Simulation summary

Calculations on GaTe [R3m] (at 300 K) with r2SCAN+rVV10 yield a frequency at 50% cumulative lattice thermal conductivity for 100 nm grains of 53 cm⁻¹ and a frequency at 90% cumulative lattice thermal conductivity for 100 nm grains of 83 cm⁻¹.